compound & theory & calculated minimum direct band gap [eV] \\
\hline
scheelite CaWO4 & DD-r²SCANH+SOC & 6.988 \\